According to transition-state theory on r²SCAN+rVV10, a single Re adatom on Al(111) (remark: this method missed its lab check on barriers; the adatom is metastable, as it's lower once it enters or rearranges the surface; functionals disagree on its spin; the prefactor is assumed, and may be tenfold off) has a single-path hopping rate in the most favourable direction at 25 °C of 1.1e+08 s⁻¹, a single-path hopping rate in the most favourable direction at 100 °C of 1.3e+09 s⁻¹, a single-path hopping rate in the most favourable direction at 250 °C of 2.2e+10 s⁻¹ and a single-path hopping rate in the most favourable direction at 400 °C of 1.1e+11 s⁻¹.